Calculated properties

PW91 predicts that SnAu2Ag4In5 in Cm has a density of states within about 0.4 eV of the Fermi level of 0.324 states/eV per atom.
PBEsol predicts that a magnesium-for-gold substitution (next to 2 Ag, 6 Au and 4 Pd) in AgAu<sub>2</sub>Pd in P2/m, #10 (25% Mg substitution) has a density of states within about 0.4 eV of the Fermi level of 0.272 states/eV per atom.
PBE gives Sn substituting for Ge (7-fold site) in Pt5NiGe3Si in Amm2 (1 in 9) a density of states within about 0.4 eV of the Fermi level of 0.395 states/eV per atom.
r2SCAN gives a neutral missing palladium atom in AuPd in R-3m, #166 (supercell of 32 atoms) (remark: doubtful) a density of states within about 0.4 eV of the Fermi level of 0.603 states/eV per atom.